## Ca2F2Fe2OS2 (space group I4/mmm)
PET-OMat-S (machine-learned potential) results
Voigt–Reuss–Hill shear modulus: 34.93 GPa
modulus of elasticity (Hill average): 90.24 GPa
C11: 161.8 GPa
C12: 66.15 GPa
C13: 38.01 GPa
C33: 85.92 GPa

## YAg3Ge (space group P4mm)
PET-MAD-S 1.6 (machine-learned potential) results
Voigt–Reuss–Hill shear modulus: 33.51 GPa
modulus of elasticity (Hill average): 88.40 GPa
C11: 118.2 GPa
C12: 69.62 GPa
C13: 59.59 GPa
C33: 119.6 GPa